bismuth molybdenum oxide (Bi10Mo3O24) in No. 5 | DFT-r2SCAN | average Bader charge of Bi 1.98 e | average Bader charge of Mo 2.71 e | average Bader charge of O -1.16 e
Rb2Pu3VO12 in C2/m | r²SCAN+U | ΔEf -2.50 eV atom⁻¹
lanthanum manganese titanium oxide (La4Mn3TiO12) in No. 2 | DFT-HSE06 | theoretical minimum direct energy gap 1.71 eV
HfZnAl in P63/mmc | DFT-r2SCAN | average QTAIM atomic volume of Hf 16.1 Å^3 | average QTAIM atomic volume of Zn 20.5 Å^3 | average QTAIM atomic volume of Al 14.1 Å^3
rubidium thallium actinium oxide (Rb3TlAc2O6) in No. 12 | DFT-r2SCAN | cell volume per atom 19.9 Å³/atom
ZrNb2Ru3 in P4/mmm | DFT-r2SCAN | Nb–Ru nearest-neighbor distance 2.73 Å | Zr–Ru nearest-neighbor distance 2.83 Å
RuP3O9 in No. 14 | DFT-r2SCAN | effective mass of holes in the c direction 4.7 m0 | mh* (∥ b) 13 m0
lanthanum rhodium platinum phosphide (La2Rh3PtP4) in No. 115 | DFT-r2SCAN | La 5d electron count per atom (filled states) 2.3 | band center ε_5d − EF of occupied La states -3.15 eV | La 4f electron count per atom (filled states) 0.2 | band center ε_4f − EF of occupied La states -2.19 eV | Rh 4d electron count per atom (filled states) 8.3 | band center ε_4d − EF of occupied Rh states -3.27 eV
SrCo3(CO3)4 in No. 146 | DFT-HSE06 | maximum magnitude of the atomic-sphere moment μ(Co) 2.64 Bohr magnetons
intermetallic Mg2Ag5In in No. 55 | DFT-r2SCAN | 4d-projected local density of states at the Fermi level per eV per silver atom 0.034 | 5s-projected local density of states at the Fermi level per eV per indium atom 0.093 | 5p-projected local density of states at the Fermi level per eV per indium atom 0.49
C13H9BrN2O2 in No. 4 | r²SCAN+rVV10 | C 2p electron count per atom (filled states) 2.7 | mean energy of the filled carbon 2p states measured from the valence band edge -5.16 eV | H 1s electron count per atom (filled states) 0.7 | mean energy of the filled hydrogen 1s states measured from the valence band edge -6.24 eV | O 2p electron count per atom (filled states) 4.6 | mean energy of the filled oxygen 2p states measured from the valence band edge -4.62 eV
LaSnSbO6 in No. 149 | DFT-r2SCAN | electron effective mass mn* (density of states) 0.47 m0 | effective density of states at the conduction band edge at 300 K 8e+18 cm⁻³ | gap to the next-higher conduction band 1.44 eV | effective mass of a hole (m*h) 4.3 m0 | density of states effective mass of holes 15 m0 | Nv at 300 K 1.5e+21 cm⁻³
C14H12ClN3OS in No. 2 | r²SCAN+rVV10 | C 2p electron count per atom (filled states) 2.6 | mean energy of the filled carbon 2p states measured from the valence band edge -5.22 eV | H 1s electron count per atom (filled states) 0.6 | mean energy of the filled hydrogen 1s states measured from the valence band edge -6.09 eV | O 2p electron count per atom (filled states) 4.6 | mean energy of the filled oxygen 2p states measured from the valence band edge -3.61 eV
YIr6B5 in C2/m | DFT-r2SCAN | average interband contribution to Im(ε) in the 800–2500 nm range 20
intermetallic BaPd4Al8 in No. 139 | DFT-r2SCAN | L* value 78 | CIELAB a* 1 | b* value 2 | metric chroma C*ab 2
magnesium zirconium phosphide (MgZr3P4) in No. 13 | DFT-r2SCAN | average interband contribution to Im(ε) in the 800–2500 nm range 21